r²SCAN+rVV10 gives H/ZrN(100) with 19.1 H atoms nm⁻² adsorbed on the originally clean surface (in-plane supercell area: 0.84 nm2) (remark: a rebuilt layer, which a real surface needn't reach) an initial mean Bader charge of surface Zr later bonded to 1 added H of 1.95 e, a mean atoms-in-molecules (AIM) Bader charge after the modification for surface Zr having 1 added H in its coordination shell of 2.00 e, a mean Zr–N back-bond length before modification, for back bonds that stay intact, surface Zr bonded to 1 of the added H of 2.278 Å and a mean Zr–N back-bond length after modification, intact back bonds of surface Zr bonded to 1 added H of 2.278 Å.

r²SCAN on HSE06 geometries predicts that a Mn–vacancy defect pair (Mn_Ga–V_N) in GaN (charge +3, spin 2, about Cs symmetry, nucleus: N with 1 Mn at 1.88 Å and 3 Ga at 1.93 to 1.99 Å, 1.88 Å from the atom with the most spin, mean of 2 alike) has a ¹⁴N NQCC of -1.16 MHz and a Voronoi atomic spin population ρ of 0.036 electrons.

DD-PBE0 on HSE06 geometries predicts that a vacancy of C next to a vacancy of C in C (Fd-3m) (charge -1, spin 1/2, about Cs symmetry, nucleus: C with 4 C at 1.54 to 1.55 Å, 2.46 Å from the atom with the most spin, mean of 2 alike) (remark: may be spin-contaminated) has a ¹³C isotropic hyperfine parameter a_iso of 25.8 MHz, a b(¹³C) (where A∥ = a + 2b) of 3.35 MHz and a Voronoi atomic spin population ρ of 0.026 electrons.

B2GP-PLYP-D3(BJ)//ωB97X-D3(BJ) gives the gas-phase ion-pair formation e⁻ + SbCl3(NHMe2) → SbCl2(NHMe2)⁺ + Cl⁻ + e⁻ (remark: not checked against measurements) a minimum energy thermochemically required for the reaction at 0 K of 5.99 eV.